crystal & system & theory & remark & result \\
\hline
InGaZnO$_4$ in the amorphous state & H atom (neighbours Zn at 1.65 Å (which has 3 O), In at 2.02 Å (5 O); nearest O at 2.51 and 2.53 Å; H at 1.91 Å) with the most spin in its sphere at an O vacancy holding two H (charge +1; as two H on metals; the missing O was bonded to 3 In and 1 Zn; nearest metals Zn at 1.7 Å, In at 2.3 Å, In at 2.3 Å, In at 2.5 Å and Zn at 3.0 Å) & DFT (r2SCAN) & a learned potential made the glass; the structure isn't a minimum in HSE06; this form is never the stable one in HSE06 & ¹H isotropic hyperfine parameter a 639 MHz; A$_{min}$(¹H) (hyperfine principal value of smallest magnitude) 637 MHz; ¹H HFCC (intermediate-magnitude principal component) 638 MHz; ¹H hyperfine coupling tensor principal component (largest in magnitude) 643 MHz \\
amorphous oxide of In and Ga in the atomic ratio 1:5 & H atom (neighbours Ga at 1.84 Å (which has 5 O); nearest O at 2.57 and 2.64 Å; H at 0.884 Å) at an O vacancy holding two H (charge +1; as H2; the missing O was bonded to 3 Ga; nearest metals Ga at 2.2 Å, Ga at 2.2 Å, Ga at 2.5 Å, In at 3.5 Å and Ga at 3.7 Å) & DFT (r2SCAN) & not checked against measurements; a learned potential made the glass; it may ionize in a larger cell; this form is never the stable one in HSE06 & ¹H isotropic hyperfine parameter a 171 MHz; A$_{min}$(¹H) (hyperfine principal value of smallest magnitude) 157 MHz; ¹H HFCC (intermediate-magnitude principal component) 158 MHz; ¹H hyperfine coupling tensor principal component (largest in magnitude) 200 MHz \\
amorphous oxide of Ga and Zn in the atomic ratio 1:1 & H atom (neighbours Ga at 1.57 Å (which has 3 O); nearest O at 2.78 and 2.79 Å) at an O vacancy holding one H (charge 0; as H on metal; the missing O was bonded to 1 Ga and 3 Zn; nearest metals Ga at 1.9 Å, Zn at 2.4 Å, Zn at 2.6 Å, Ga at 2.8 Å and Zn at 2.9 Å) & LAK on r²SCAN geometries & not checked against measurements; a learned potential made the glass; this form is never the stable one in HSE06 & ¹H isotropic hyperfine parameter a 10.2 MHz; A$_{min}$(¹H) (hyperfine principal value of smallest magnitude) 7.6 MHz; ¹H HFCC (intermediate-magnitude principal component) 7.8 MHz; ¹H hyperfine coupling tensor principal component (largest in magnitude) 15.1 MHz \\
amorphous oxide of Ga and Zn in the atomic ratio 1:2 & H that isn't a hydroxyl's at an O vacancy holding one H (charge 0; with one electron trapped on metals) & LAK on r²SCAN geometries & not checked against measurements; a learned potential made the glass; such forms are almost never the stable ones; some sites may ionize in a larger cell & average isotropic ¹H HFCC for 10 sites 19 MHz; ¹H isotropic hyperfine coupling a$_{iso}$ (lowest of 10 sites) -1 MHz; A$_{iso}$(¹H) (maximum of 10 sites) 54 MHz; 1σ spread in A$_{iso}$(¹H) across 10 sites 20 MHz; isotropic ¹H hyperfine coupling (mean over the 3 sites where it's bonded to 1 Ga and 1 Zn) 18 MHz; isotropic ¹H hyperfine coupling (mean over the 3 sites where it's bonded to 2 Zn) 13 MHz \\
amorphous oxide of In and Zn in the atomic ratio 1:2 & H atom (neighbours Zn at 1.64 Å (which has 3 O), Zn at 1.69 Å (3 O); nearest O at 2.67 and 2.79 Å) at an O vacancy holding one H (charge 0; as H on metal; the missing O was bonded to 4 Zn; nearest metals Zn at 1.7 Å, Zn at 1.8 Å, Zn at 2.3 Å, Zn at 3.2 Å and Zn at 3.4 Å) & DFT (r2SCAN) & not checked against measurements; a learned potential made the glass; this form is never the stable one in HSE06 & ¹H isotropic hyperfine parameter a 10.6 MHz; A$_{min}$(¹H) (hyperfine principal value of smallest magnitude) 9.3 MHz; ¹H HFCC (intermediate-magnitude principal component) 9.9 MHz; ¹H hyperfine coupling tensor principal component (largest in magnitude) 12.6 MHz \\
amorphous 2:1:1 indium-gallium-zinc oxide & H atom (neighbours Zn at 1.67 Å (which has 3 O), In at 1.83 Å (4 O); nearest O at 2.32 and 2.72 Å) at an O vacancy holding one H (charge 0; as H on metal; the missing O was bonded to 3 In and 1 Zn; nearest metals Ga at 1.7 Å, In at 1.8 Å, In at 2.3 Å, Zn at 2.9 Å and In at 3.6 Å) & DFT (r2SCAN) & not checked against measurements; a learned potential made the glass; this form is never the stable one in HSE06 & ¹H isotropic hyperfine parameter a 10.6 MHz; A$_{min}$(¹H) (hyperfine principal value of smallest magnitude) 9.2 MHz; ¹H HFCC (intermediate-magnitude principal component) 9.7 MHz; ¹H hyperfine coupling tensor principal component (largest in magnitude) 12.9 MHz \\
amorphous 2:3:1 indium-gallium-zinc oxide & H atom (neighbours Ga at 1.57 Å (which has 3 O); nearest O at 2.49 and 2.64 Å) at an O vacancy holding one H (charge 0; as H on metal; the missing O was bonded to 1 In and 2 Ga; nearest metals In at 2.0 Å, Zn at 2.2 Å, In at 3.1 Å, Ga at 3.2 Å and Ga at 3.2 Å) & DFT (r2SCAN) & not checked against measurements; a learned potential made the glass; this form is never the stable one in HSE06 & ¹H isotropic hyperfine parameter a 5.1 MHz; A$_{min}$(¹H) (hyperfine principal value of smallest magnitude) 4.3 MHz; ¹H HFCC (intermediate-magnitude principal component) 4.6 MHz; ¹H hyperfine coupling tensor principal component (largest in magnitude) 6.5 MHz \\
amorphous 4:2:3 indium-gallium-zinc oxide & H atom (neighbours Zn at 1.72 Å (which has 4 O), In at 2.38 Å (5 O); nearest O at 2.33 and 2.63 Å) with the most spin in its sphere at interstitial H (charge 0; as H on metal; nearest metals Zn at 1.7 Å, In at 2.4 Å, Zn at 3.0 Å, In at 3.2 Å and Zn at 3.2 Å) & LAK on r²SCAN geometries & a learned potential made the glass; the structure isn't a minimum in HSE06; this form is never the stable one in HSE06 & ¹H isotropic hyperfine parameter a 838 MHz; A$_{min}$(¹H) (hyperfine principal value of smallest magnitude) 836 MHz; ¹H HFCC (intermediate-magnitude principal component) 837 MHz; ¹H hyperfine coupling tensor principal component (largest in magnitude) 841 MHz \\
amorphous In-Ga-Zn oxide (In:Ga:Zn = 1:3:2) & H atom (nearest O at 0.990 and 2.41 Å; its O has Ga at 1.96 Å (which has 5 O), In at 2.18 Å (6 O), Zn at 2.29 Å (5 O)) at an O vacancy holding two H (charge +1; as one H on metal and a hydroxyl; the missing O was bonded to 2 Ga and 2 Zn; nearest metals Zn at 1.7 Å, Ga at 1.9 Å, Ga at 2.3 Å, Zn at 2.5 Å and Ga at 3.4 Å) & HSE06 on r²SCAN geometries & not checked against measurements; a learned potential made the glass; it may ionize in a larger cell; this form is never the stable one in HSE06 & ¹H isotropic hyperfine parameter a -22.1 MHz; A$_{min}$(¹H) (hyperfine principal value of smallest magnitude) 24.6 MHz; ¹H HFCC (intermediate-magnitude principal component) -42.9 MHz; ¹H hyperfine coupling tensor principal component (largest in magnitude) -48.0 MHz \\
amorphous 1:4:1 indium-gallium-zinc oxide & H atom (neighbours Ga at 1.57 Å (which has 3 O), Zn at 1.66 Å (4 O); nearest O at 2.24 and 2.65 Å) at an O vacancy holding one H (charge 0; as H on metal; the missing O was bonded to 1 In, 2 Ga and 1 Zn; nearest metals Ga at 1.8 Å, Zn at 2.1 Å, In at 2.3 Å, Ga at 2.5 Å and Ga at 3.5 Å) & DFT (r2SCAN) & not checked against measurements; a learned potential made the glass; it may ionize in a larger cell; this form is never the stable one in HSE06 & ¹H isotropic hyperfine parameter a 10.1 MHz; A$_{min}$(¹H) (hyperfine principal value of smallest magnitude) 8.8 MHz; ¹H HFCC (intermediate-magnitude principal component) 8.9 MHz; ¹H hyperfine coupling tensor principal component (largest in magnitude) 12.7 MHz \\
amorphous 1:3:6 indium-gallium-zinc oxide & H atom (neighbours Zn at 1.70 Å (which has 3 O), Zn at 1.71 Å (3 O); nearest O at 2.73 and 2.79 Å) at an O vacancy holding one H (charge 0; as H on metal; the missing O was bonded to 4 Zn; nearest metals Zn at 2.0 Å, Zn at 2.0 Å, Zn at 2.0 Å, Zn at 2.2 Å and Zn at 3.2 Å) & LAK on r²SCAN geometries & not checked against measurements; a learned potential made the glass; it may ionize in a larger cell; this form is never the stable one in HSE06 & ¹H isotropic hyperfine parameter a 107 MHz; A$_{min}$(¹H) (hyperfine principal value of smallest magnitude) 103 MHz; ¹H HFCC (intermediate-magnitude principal component) 105 MHz; ¹H hyperfine coupling tensor principal component (largest in magnitude) 112 MHz \\
amorphous oxide of Ga and Zn in the atomic ratio 1:5 & H atom (neighbours Zn at 1.60 Å (which has 3 O), Zn at 1.70 Å (3 O); nearest O at 2.72 and 2.73 Å) at an O vacancy holding one H (charge 0; as H on metal; the missing O was bonded to 4 Zn; nearest metals Zn at 1.7 Å, Zn at 2.1 Å, Zn at 2.2 Å, Zn at 2.7 Å and Ga at 3.2 Å) & DFT (r2SCAN) & not checked against measurements; a learned potential made the glass; it may ionize in a larger cell; this form is never the stable one in HSE06 & ¹H isotropic hyperfine parameter a 62.1 MHz; A$_{min}$(¹H) (hyperfine principal value of smallest magnitude) 57.9 MHz; ¹H HFCC (intermediate-magnitude principal component) 58.3 MHz; ¹H hyperfine coupling tensor principal component (largest in magnitude) 70.2 MHz \\